Simulation summary

An H atom (of a hydroxyl; nearest O at 0.983 and 1.95 Å; its O has In at 2.22 Å (which has 6 O), In at 2.25 Å (6 O), In at 2.37 Å (6 O)) at interstitial H (charge +1; as a hydroxyl; nearest metals In at 2.7 Å, In at 2.8 Å, Zn at 2.8 Å, In at 2.9 Å and In at 3.1 Å) in amorphous In-Zn-O with In:Zn = 2:1 was studied in DFT-r2SCAN (remark: such values missed their lab check, which had only other elements; a learned potential made the glass), where its C_Q(²H) equals 0.243 MHz and its asymmetry parameter of the nuclear quadrupole interaction equals 0.03.